Computed values

Q: What does DFT-LDA give for a bilayer of GaSe-type Ga2SSe (Se-Ga-Ga-S from the bottom) on HfS2 sliding from AbC AbbA to AbC BccB stacking (sites lettered from the bottom, anions in capitals, strained to a common lattice) (remark: not checked against measurements; the LDA lacks long-range dispersion)?
A: The interlayer binding energy (in AbC AbbA stacking) is 10.94 meV/Å².

Task: estimate the transition-state theory on HSE06-D3(BJ)//r²SCAN+rVV10 result for the reaction O-H* + Ta(NMe2)5 → O-Ta(NMe2)4* + HNMe2 (first ligand exchange) on Ge(100) (2×1) dimer surface, one OH and one H per dimer, OH on the same-side atom of successive dimers (1.28 nm² supercell) (remark: r2SCAN+rVV10 missed its lab check on barriers).
Answer: log10 k (s⁻¹) for barrier crossing from the adsorbed state, 100 °C 11.9, log10 k (s⁻¹) for barrier crossing from the adsorbed state, 200 °C 12.0, log10 k (s⁻¹) for barrier crossing from the adsorbed state, 300 °C 12.1 and log10 k (s⁻¹) for barrier crossing from the adsorbed state, 400 °C 12.1

Q: What does ωB97M-V/SMD//B3LYP-D4 give for aqueous Si-O scission with OH⁻ as the etching species (Si(OSiH$_3$)F$_2$-OSiH$_3$ cluster for SiO$_2$) (plus 6 explicit H2O, etchant conc. 1 M, proceeding associatively) (remark: this method missed its lab check)?
A: The Gibbs energy of activation at 25 °C taken as the largest increase from the reactants or any preceding minimum is 68.2 kJ mol⁻¹ and the log₁₀(k$_{TST}$/s⁻¹) per bond (25 °C, [etchant] = 1 M) is 0.8.

Task: estimate the ωB97M-V/C-PCM//B3LYP-D4 result for In-P bond oxidation in an aqueous medium with Br$_2$ as the oxidizing agent (InP represented by an InCl$_2$(H$_2$O)-PH$_2$ cluster) (3 more waters included explicitly, 1 mol dm⁻³ etchant, oxidation proceeds stepwise) (remark: this method missed its lab check; includes the metal's uptake of water; the metal may hold too few waters).
Answer: G$_{rel}$ of the reactant complex (RC) at 25 °C, with the infinitely separated reactants set to zero 2.4 kJ mol⁻¹

Q: What does r²SCAN on HSE06 geometries give for Mg on Hf's site next to Y on Hf's site in monoclinic HfO2 (space group P21/c) (charge 0, spin 1/2, about C1 symmetry, nucleus: Mg with 6 O at 1.98 to 2.30 Å, part of the defect, 2.3 Å from the atom with the most spin)?
A: The net spin within the atom's Voronoi cell is 0.001 electrons.

Q: What does GGA-PBEsol give for Y diffusion along the coincidence interface between Rh (111) and the Al-terminated (0001) face of α-Al$_2$O$_3$ (3:1 surface unit cells, twist angle 30°, in-plane strain in Al$_2$O$_3$ of -2.2% and -2.2%) (remark: the same calculation in r2SCAN missed its lab check; an idealized interface; the cell's two interfaces act on each other across the thin layer)?
A: The segregation energy, E$_{seg}$, with respect to the most stable bulk site in Rh (negative for attraction) is -1.94 eV.

Task: estimate the optB88-vdW//rev-vdW-DF2 result for F_ad on the Hf/N-terminated (100) facet of HfN (remark: the same calculation in rev-vdW-DF2 missed its lab check).
Answer: adsorption energy (negative values indicate binding) -6.38 eV and reaction energy of formation from gaseous HF and gaseous H$_2$ -2.59 eV

Q: What does rev-vdW-DF2 on r²SCAN+rVV10 geometries give for the reaction Ge-O + HCl → Ge-Cl + H-O of one molecule with one Ge-O bond in amorphous GeO$_2$ network (lowest value found among bonds of this type) (remark: the same calculation in r2SCAN+rVV10 missed its lab check on reaction energies; a learned potential made the glass; the attacked bond doesn't fully break)?
A: The ΔE$_{rxn}$ (vs. free molecule + empty glass, negative = favourable) is -0.91 eV.

Task: estimate the r²SCAN result for an O atom (bonded to 2 In and 2 Zn; 3.58 Å from the defect) at interstitial H (charge +1; as a hydroxyl; nearest metals In at 2.4 Å, Zn at 2.5 Å, Zn at 2.6 Å, In at 2.6 Å and In at 2.6 Å) in amorphous In-Ga-Zn-O (In:Ga:Zn = 3:1:1) (remark: not checked against measurements; a learned potential made the glass; without the cell's charged background, about 0.2 eV higher per unit of positive charge; with the core hole its sign may differ).
Answer: initial-state oxygen 1s core-electron binding energy minus its mean value in the film without defects 0.00 eV and initial-state O 1s core-level shift (CLS) from the same atom's binding energy in the pristine structure 0.25 eV

Q: What does rev-vdW-DF2 give for the reaction Hf(CH3)2* → Hf(CH2)(CH3)* + H* on Si-terminated HfSi(210) (axes b < c < a) (remark: this method puts whole depositions too far uphill)?
A: The ΔE$_r$ (each adsorbed species calculated separately) is 0.41 eV.

Q: What does HSE06 ΔSCF give for a Zr atom (bonded to 7 O at 2.01 to 2.60 Å; 3.0 Å from the defect's centre; 0.8 Å into the amorphous ZrO2 from the interface) at an O vacancy (charge 0; 2.8 Å into the amorphous ZrO2 from the interface) in a stack of amorphous ZrO$_2$/amorphous SiO$_2$ heterostructure (remark: atoms' shifts narrowly missed their lab check; one small model of the interface; includes a wider rearrangement of the stack; atoms move off their sites)?
A: The ΔBE (Zr 3d, same atom, with defect minus without) is -2.11 eV.

Q: What does r²SCAN give for diffusion of interstitial N in CoSi (space group P2$_1$3, #198) (N surrounded by 3 Si and 3 Co at the rate-determining saddle point for three-dimensional diffusion)?
A: The shortest N-Si interatomic distance is 1.74 Å, the shortest N-Co interatomic distance is 1.84 Å, the separation of the nitrogen atom from the closest ideal N-neighboring silicon lattice site is 1.46 Å and the N jump distance is 1.43 Å.